Computed values

TaNbCo₆ (space group P4/mmm, No. 123)
functional: PBE
density of states within about 0.4 eV of the Fermi level: 1.091 states/eV per atom